First-principles data

crystal  system  theory  remark  relaxation volume of the defect with charge -2, electron chemical potential at the VBM [Å^3]  Ω_rel for q = -2 with E_F at the conduction-band minimum [Å^3]
baddeleyite-type hafnium oxide  indium incorporated on the hafnium sublattice neighboring titanium incorporated on the hafnium sublattice, lowest formation energy configuration for each q  HSE  the pair may not be bound; not checked against measurements  2.7  2.6